substitutional Zr on the Mo site with an adjacent H adatom in freestanding single-layer 2H-MoS$_2$ was studied in HSE06 hybrid DFT (remark: the same atoms are lower as another defect; such values missed their lab check), where its (1+/0) donor level above the valence band equals -0.06 eV, its (1+/0) donor level below the conduction band equals 2.28 eV, its position of the +1/0 defect transition level relative to E$_{vac}$ equals -6.43 eV, its (0/1−) acceptor level above the valence band equals 0.87 eV, its (0/1−) acceptor level below the conduction band equals 1.35 eV and its position of the 0/-1 defect transition level relative to E$_{vac}$ equals -5.51 eV.

Within r2SCAN meta-GGA, gold substituting for silicon in β-Si$_3$N$_4$ in P6$_3$/m (net spin 1 μB at charge 0 and 0 μB at charge -1) (remark: the spin is unsure; this method missed its lab check) is found to have a (0/1−) acceptor level above the valence band of 0.84 eV and a (0/1−) acceptor level below the conduction band of 4.14 eV.

Within DD-r2SCAN, Mg on Hf's site in monoclinic HfO2 in P21/c (net spin 0 μB at charge 0 and 1 μB at charge -1) (remark: one charge is never the lowest (negative U)) is found to have a (0/1−) acceptor level above the valence band of 1.79 eV and a (0/1−) acceptor level below the conduction band of 4.79 eV.

Within rev-vdW-DF2, nitrogen substituting for sulfur in a free-standing 2H Janus WSSe single layer (remark: such values missed their lab check) is found to have a (1+/0) donor level above the valence band of -0.14 eV, a (1+/0) donor level below the conduction band of 1.88 eV, a position of the +1/0 defect transition level relative to E$_{vac}$ of -5.78 eV, a (0/1−) acceptor level above the valence band of 0.80 eV, a (0/1−) acceptor level below the conduction band of 0.94 eV and a position of the 0/-1 defect transition level relative to E$_{vac}$ of -4.84 eV.

N on O's site in amorphous InGaZnO4 of low density (4.75 g/cm³) (at an O site originally bonded to Ga at 1.83 Å, Zn at 2.00 Å, In at 2.06 Å) was studied in HSE06 hybrid DFT (remark: a learned potential made the glass; not checked against measurements, and a related check on crystals missed; one site in one model), where its (1+/1−) transition level above the valence band equals 1.73 eV.

Within HSE06 hybrid DFT, bismuth substituting for aluminum in wurtzite AlN (remark: spin-orbit coupling matters here, and is left out; a charge may not be stable; the host's gap may be too narrow) is found to have a (0/1−) acceptor level above the valence band of 4.80 eV, a (0/1−) acceptor level below the conduction band of 0.80 eV, a (1−/2−) double acceptor level above the valence band of 4.93 eV and a (1−/2−) double acceptor level below the conduction band of 0.67 eV.

substitutional defect Cu_Ga in an unsupported GaS sheet one monolayer thick was studied in rev-vdW-DF2 (remark: such values missed their lab check), where its (0/1−) acceptor level above the valence band equals 1.34 eV, its (0/1−) acceptor level below the conduction band equals 1.09 eV, its position of the 0/-1 defect transition level relative to E$_{vac}$ equals -5.11 eV, its (1−/2−) double acceptor level above the valence band equals 2.39 eV, its (1−/2−) double acceptor level below the conduction band equals 0.04 eV and its position of the -1/-2 defect transition level relative to E$_{vac}$ equals -4.06 eV.

A vacancy of O next to a vacancy of O in bixbyite In2O3 in Ia-3 (in its lowest form at each charge) was studied in DD-r2SCAN (remark: the pair may not be bound; its two charges lie on unlike sites or axes; not checked against measurements), where its (4+/2+) transition level above the valence band equals 1.92 eV, its shift per unit pressure of the (+4/+2) defect level measured from the valence band edge, E$_T$ − E$_V$ equals -24 meV/GPa and its rate of change with pressure of E$_C$ − E$_T$ for the (+4/+2) level equals 60 meV/GPa.

Mo-site Mg in free-standing 2H-MoTe$_2$ single layer was studied in r2SCAN+rVV10 (remark: such values missed their lab check), where its (1−/2−) double acceptor level above the valence band equals 1.37 eV, its (1−/2−) double acceptor level below the conduction band equals -0.19 eV and its position of the -1/-2 defect transition level relative to E$_{vac}$ equals -3.71 eV.

Within r2SCAN meta-GGA, a single Cu interstitial in densified amorphous SiO$_2$ (mean over cells' lowest sites) (remark: not checked against measurements; the glass is a bond-switching model) is found to have a (2+/1+) double donor level above the valence band of 0.55 eV and a (1+/1−) transition level above the valence band of 4.17 eV.

Within r2SCAN with HSE06 band edges, manganese at an interstitial site in 4H-SiC in P6$_3$mc (remark: a lower state may be missing; less sure for a partly filled d or f shell; a charge may not be stable; the host's gap may be too narrow) is found to have a (1+/0) donor level above the valence band of 2.49 eV, a (1+/0) donor level below the conduction band of 0.65 eV, a (0/1−) acceptor level above the valence band of 2.59 eV and a (0/1−) acceptor level below the conduction band of 0.54 eV.

Argon at an interstitial site in ordered In$_{0.125}$Al$_{0.875}$N in Cm (an ordered alloy) was studied in HSE06 hybrid DFT (remark: the carriers may be the host's own; a lower state may be missing; the host's gap may be too narrow; this method missed its lab check), where its (2+/1+) double donor level above the valence band equals 0.59 eV, its (2+/1+) double donor level below the conduction band equals 3.96 eV, its (1+/0) donor level above the valence band equals 2.03 eV and its (1+/0) donor level below the conduction band equals 2.52 eV.